r²SCAN+rVV10 gives FeIn$_2$SiSe$_6$ (space group C2/c) a ΔH$_f$ of -0.54 eV per atom.
r²SCAN+rVV10 gives Hg$_3$(SO$_4$)S$_2$ (space group Cmc2$_1$) a ΔH$_f$ of -0.88 eV per atom.
r²SCAN+rVV10 predicts that Ge$_2$SiS$_6$ (space group Ccce) has a ΔH$_f$ of -0.48 eV per atom.
r²SCAN predicts that FrRbKAs (space group F$\bar{4}$3m) has a ΔH$_f$ of -0.38 eV per atom.
r²SCAN+rVV10 predicts that Y4Zr4O5N4I6 (space group P-4m2) has a ΔH$_f$ of -2.52 eV per atom.
r²SCAN+rVV10 predicts that In$_2$GeTe (space group I$\bar{4}$2d) has a ΔH$_f$ of -0.21 eV per atom.
r²SCAN+rVV10 predicts that PrZrCl$_7$ (space group P2$_1$) has a ΔH$_f$ of -2.35 eV per atom.
r²SCAN+rVV10 gives CrSn$_3$P$_4$ (space group P2/c) a ΔH$_f$ of -0.03 eV per atom.
r²SCAN gives AlZrBO$_5$ (space group C2/c) a ΔH$_f$ of -3.18 eV per atom.
HSE06+D3 gives FeSnSe$_3$ (space group C222) a ΔH$_f$ of -0.53 eV per atom.
r²SCAN gives CrCoIrPdPtZn$_3$ (space group P4/nmm) a ΔH$_f$ of -0.33 eV per atom.
r²SCAN+rVV10 gives Hf2PNSe (space group R3m) a ΔH$_f$ of -1.51 eV per atom.